Calculated properties

We ran SevenNet-0 (machine-learned potential) on Nb2Tl (I4/mmm) and found that its bulk modulus is 110 GPa.
Experiment gives Mg2SiO4 (forsterite, olivine, Pnma) at ambient pressure a band gap of 8.8 eV (approximate). When Mg2SiO4 (Cmc21) (at 5 GPa) is calculated with hybrid DFT (HSE06), the calculated band-gap energy is 7.07 eV.
When Ga2SnSi3O11 (P1) is calculated with r²SCAN+D3(BJ), the electron effective mass m* is 0.59 m₀.
We ran DFT (r2SCAN) on Mn3FeB4 (Pm) and found that its average volume per atom is 8.3 Å³/atom.
When BaCdAl2Si (Imm2) is calculated with DFT (PBEsol), the formation energy per atom is -0.28 eV atom⁻¹.
We ran r²SCAN+SOC on MnV3P2 (I4mm) and found that its calculated band-gap energy is 0.00 eV.
When Ni5SnSb (P4/mmm) is calculated with hybrid DFT (HSE06), the average volume per atom is 13.8 Å³/atom.
We ran DFT (PBEsol) on CdZrZn2 (P4/mmm) and found that its formation energy per atom is -0.16 eV atom⁻¹.
When Hf3MnP4 (P3m1) is calculated with r²SCAN+rVV10, the formation energy per atom is -1.15 eV atom⁻¹.
In the lab, Cu2O (Pn-3m) shows a highest zone-centre phonon of 79 meV (Γ4- (Γ15-) mode). We ran MACE-MPA-0 (machine-learned potential) on Cu2O (Fm-3m) (remark: without LO-TO splitting) and found that its ω_max(Γ) is 116 cm⁻¹.
We ran r²SCAN+D3(BJ) on CoV2S6 (C2/m) and found that its formation energy per atom is -0.85 eV atom⁻¹.
When Au2Cu (Immm) (on the lattice of Au2Ag) is calculated with PET-OMAD-S (machine-learned potential) (remark: without LO-TO splitting), the ω_max(Γ) is 115 cm⁻¹.
We ran DFT (PBEsol) on VMo3Ga2C2 (P3m1) and found that its formation energy per atom is -0.30 eV atom⁻¹.
We ran PET-OMat-S (machine-learned potential) on Nb3W2Mo (P2/m) (+2.25% uniaxial strain along [001]) and found that its strain energy is 4.396 meV per atom and its stress along the uniaxial loading direction (positive for tension) is 3.587 GPa.
We ran DFT (PBEsol) on TaNb5 (Cmmm) (on the lattice of TaMo5) and found that its calculated band-gap energy is 0.00 eV.
We ran hybrid DFT (HSE06) on Cu3AgCl4 (I-42m) (-1.6% biaxial strain in the (001) plane) and found that its average volume per atom is 21.7 Å³/atom.